Simulation summary

Formula & Space group & Functional & Mean electron mass [m_e] \\
\hline
Rb2CuAuS2 & C2/m & r2SCAN+rVV10 & 0.36 \\
C4CdN4Se4Zn & I-4, no. 82 & r²SCAN & 1.50 \\